Computed values

Within r2SCAN on r2SCAN+rVV10 geometries, a C atom (in a molecule with no bond to the surface; bonded to 2 H and 2 C; one of 2 alike) of intact adsorbed BuPO3H2 on amorphous SiO2 surface with Si-CH3 species at an areal density of 4.1 nm⁻² (coverage 0.69 per nm²) (remark: one small patch, and a learned potential made the glass) is found to have a Bader charge of C (ground state) of 0.06 e, a Bader charge of C (with the core hole, counting its charge) of -1.05 e, an adsorbate's gain of Bader electrons with the core hole (which overstates the charge transfer) of 0.04 and a range of the initial-state C 1s shifts over the like atoms (highest less lowest) of 0.09 eV.
A C atom (bonded to H, 2 C and Ru; one of 4 alike) of intact adsorbed tricarbonyl(1,3-cyclohexadiene)ruthenium on Mo(110), with half a layer of O in threefold hollows (2×1) (coverage 0.89 per nm²) was studied in r2SCAN on r2SCAN+rVV10 geometries (remark: at best metastable, as a reacted form is lower), where its Bader charge of C (ground state) equals -0.15 e, its Bader charge of C (with the core hole, counting its charge) equals -1.26 e, its adsorbate's gain of Bader electrons with the core hole (which overstates the charge transfer) equals 0.78 and its range of the initial-state C 1s shifts over the like atoms (highest less lowest) equals 0.18 eV.
A C atom (bonded to 3 H and N; one of 6 alike) of intact adsorbed ZrCp(NMe2)3 on bare Ru(0001) (coverage 0.99 per nm²) was studied in r2SCAN on r2SCAN+rVV10 geometries, where its Bader charge of C (ground state) equals 0.33 e, its Bader charge of C (with the core hole, counting its charge) equals -0.78 e, its adsorbate's gain of Bader electrons with the core hole (which overstates the charge transfer) equals 0.62 and its range of the initial-state C 1s shifts over the like atoms (highest less lowest) equals 0.11 eV.
Within r2SCAN on r2SCAN+rVV10 geometries, a C atom (bonded to 2 O and C) of intact adsorbed acetic acid on amorphous Al2O3 with 7.2 OH per nm² (coverage 0.90 per nm²) (remark: one small patch, and a learned potential made the glass; the surface is metastable, as it has a lower form; less sure, as electrons probably drifted into a level that the hole pulls down) is found to have a Bader charge of C (with the core hole, counting its charge) of 0.51 e and an adsorbate's gain of Bader electrons with the core hole (which overstates the charge transfer) of 0.22.